DFT results

1. Cl substituting for Cu at the Σ5 (310)[001] symmetric tilt grain boundary in θ-CuAl2, 1.1 solute atoms per nm²: DFT (r2SCAN) (remark: not checked against measurements; may include another fault beside the boundary) ΔE_seg, most stable site, referenced to the like site in bulk CuAl2 (negative for binding) -0.62 eV